{"formula": "tetragonal NiTa4", "sg": "No. 87", "xc": "MGGAC", "density of states within about 0.2 eV of the Fermi level [states/eV per atom]": 1.017}
{"formula": "orthorhombic ThSeF2", "sg": "No. 59", "xc": "HSE06 hybrid DFT", "remark": "doubtful: it includes the strain energy of another functional's geometry", "formation energy [eV/atom]": -3.44}
{"formula": "tetragonal SnCd4S5", "sg": "No. 139", "xc": "MACE-MPA-0 (machine-learned potential)", "bulk modulus [GPa]": 64}
{"formula": "TiSn3S4Te4", "sg": "C2", "case": "+0.75% biaxial strain in the (100) plane", "xc": "r2SCAN meta-GGA", "longest distance from S to its first shell of neighbours [Å]": 2.671, "strain normal to the (100) plane [%]": -0.873}
{"formula": "RbBeAs", "sg": "P63/mmc", "xc": "WC", "calculated smallest direct gap [eV]": 0.464}
{"formula": "InGa2TeSe2", "sg": "P3m1", "xc": "r2SCAN+D3(BJ)", "volume [Å³/atom]": 28.1}
{"formula": "Mg2Ta2O7", "sg": "C2/m", "xc": "DFT (PBEsol)", "electron effective mass [m_e]": 1.72}
{"formula": "monoclinic C22H14N2", "sg": "No. 14", "case": "at 2 GPa", "xc": "TASK", "remark": "doubtful", "hole mass (harmonic mean over directions) [m_e]": 2.276}
{"formula": "trigonal GeGaBiSe", "sg": "No. 156", "xc": "r2SCAN+D3(BJ)", "volume [Å³/atom]": 28.1}
{"formula": "orthorhombic Zn3Hg2S2Se3", "sg": "No. 44", "xc": "Stillinger-Weber (force field)", "volume [Å³/atom]": 23.6}
{"formula": "tetragonal Cd4SSe2Te", "sg": "No. 123", "case": "at 4.5 GPa", "xc": "OFR2", "density of states within about 0.2 eV of the Fermi level [states/eV per atom]": 0.125}
{"formula": "tetragonal Ga2S3", "sg": "No. 109", "case": "uniaxial strain ε = +1% along [001]", "xc": "HSE06 hybrid DFT", "lattice constant a [Å]": 6.789, "lattice constant c [Å]": 10.81, "density [g/cm³]": 3.140, "mean distance to the nearest neighbour [Å]": 2.249, "shortest distance from S to its first shell of neighbours [Å]": 2.219, "longest distance from S to its first shell of neighbours [Å]": 2.346, "experiment": "unstrained Ga2S3 (Cc): density = 3.7 g/cm³"}
{"formula": "AgFeSnSe4", "sg": "Imma", "xc": "PET-OMat-S (machine-learned potential)", "bulk modulus [GPa]": 58}
{"formula": "CuZrP2", "sg": "P4/nmm", "case": "at 3 GPa", "xc": "r2SCAN meta-GGA", "change in volume [%]": -2.016}
{"formula": "trigonal Sn4Zn2Se5Te", "sg": "No. 156", "xc": "WC", "remark": "doubtful: it includes the strain energy of another functional's geometry", "formation energy [eV/atom]": -0.41}
{"formula": "monoclinic Cd6S2Se3Te", "sg": "No. 8", "case": "under biaxial strain of -1.6% in the (001) plane", "xc": "Stillinger-Weber (force field)", "volume [Å³/atom]": 27.1}